Simulation summary

Formula	Symmetry	Method	Excess enthalpy over a mechanical mixture of R-3m HfS₂ and R-3m ZrS₂ [meV per atom]
Hf₃S₈Zr	R-3m	r2SCAN+D3(BJ)	0.762
HfS₄Zr	P2/m	SevenNet-l3i5+D3(BJ) (machine-learned potential)	1.091